elementary step AlHBr* + * → AlH* + Br* on Al3Ta(110) with Al termination | harmonic transition-state theory on rev-vdW-DF2 (remark: this method missed its lab check on barriers) | log10 of the forward rate constant in s⁻¹ (200 °C): 7.9 | log10 of the forward rate constant in s⁻¹ (300 °C): 8.7 | log10 of the forward rate constant in s⁻¹ (400 °C): 9.3 | log10 of the backward rate constant in s⁻¹ (300 °C, per site at unit coverages): 11.6